Simulation summary

Fe6TiGe4Si2 [P6/mmm] ([1-100] axis strained uniaxially by +3%) was studied in DFT (PBEsol) (remark: doubtful), where its net magnetic moment equals 0.0 μB per atom. Within DFT (PBEsol), PdPt2Ru8Mn [Amm2] (in the MnFe8Pt2Pd lattice) is found to have a net magnetic moment of 0.1 μB per atom. Ga2ZnNi9 [P4/mmm] was studied in DFT (PBEsol), where its net magnetic moment equals 0.2 μB per atom. Pt15Fe4Mn [P4/mmm] was studied in DFT (r2SCAN), where its net magnetic moment equals 1.2 μB per atom. Within hybrid DFT (HSE06), EuAuTeF [P4/nmm] is found to have a net magnetic moment of 1.8 μB per atom. Within BLYP, Rh3Mn2In [P4/mmm] ([001] axis strained uniaxially by +1.6%) is found to have a net magnetic moment of 1.4 μB per atom. Within DFT (r2SCAN), CoPd7 [Fm-3m] is found to have a net magnetic moment of 0.6 μB per atom. MnNb2Te4 [C2/m] (up-up-down spin configuration) was studied in WC, where its net magnetic moment equals 0.2 μB per atom. Within DFT (PBEsol), CoAu7 [Fm-3m] (in the Ir7Co lattice) is found to have a net magnetic moment of 0.1 μB per atom. Within PBEsol+SOC, Ti2Si2CrC5 [P3m1] is found to have a net magnetic moment of 0.2 μB per atom. Within DFT (r2SCAN), ZnAu6Mn [C2/m] is found to have a net magnetic moment of 0.5 μB per atom. MnK2CsSe4 [I-42m] (↑↑ spin arrangement) was studied in B1WC, where its net magnetic moment equals 0.2 μB per atom.